Calculated properties

Q: What does HSE12s give for the Ru₂CuAl₃ (100) surface in #51 (10.4 Å slab) (remark: doubtful: it includes the strain energy of another functional's geometry)?
A: The E_surf is 2.22 J m⁻².

Q: What does r2SCAN+SOC give for neutral Ta on the Nb site (Ta_Nb) (site 3 of 4) in TaNb₇P₈ in #35 (32-atom cell, chemical potentials of the pure elements) (remark: doubtful: it includes the strain energy of another functional's geometry)?
A: The defect formation enthalpy ΔH_f is 0.17 eV.

Q: What does r2SCAN+rVV10 give for a neutral Ba vacancy (8-fold site) in Ba3GaO5 in I4/mcm (36-atom cell, from the pure elements)?
A: The defect formation enthalpy ΔH_f is 9.56 eV.

Q: What does HSE06 hybrid DFT give for a (100)-oriented film of ScTe₄ (ca. 13 Å thick)?
A: The theoretical band-gap energy is 0.49 eV.

Task: estimate the r2SCAN meta-GGA result for Pd₃Ni₃GeSi₂ in #189.
Answer: cell parameter a 6.122 Å, c lattice constant 3.546 Å, density ρ 9.004 g/cm^3, average nearest-neighbor distance 2.375 Å and average distance from Pd to its 11 nearest neighbors 2.676 Å

Q: What does PBEsol+DMFT give for GeCu₂O₄ in #15?
A: The largest screened d-shell local moment in the paramagnetic phase is 0.856 μB and the maximum equal-time d-shell moment is 0.939 μB.

Q: What does PET-OMat-S (machine-learned potential) give for the (11-20) surface of YZrCu2Ga2 in P-6m2 (4.2 Å film)?
A: The E_surf is 1.44 J m⁻².

Q: What does GGA-PBEsol give for a neutral Mn-on-Bi antisite (site 2 of 2) in MnBi2GeS6 in R3 (30-atom cell) (remark: not the ground state)?
A: The total spin moment per cell is 13 μB and the maximum site-projected spin moment is 3.865 μB.